First-principles data

alpha-arsenic tritelluride, interstitial Al atom by r²SCAN+rVV10 (remark: this charge state isn't settled) → r$_{min}$(Al–As), charge state q = +3 2.66 Å, r$_{min}$(Al–Te), charge state q = +2 2.69 Å, r$_{min}$(Al–Te), charge state q = +1 2.67 Å
zinc-blende InAs (F-43m), interstitial Al by DD-RSH-CAM (remark: this charge state isn't settled) → r$_{min}$(Al–As), charge state q = +3 2.53 Å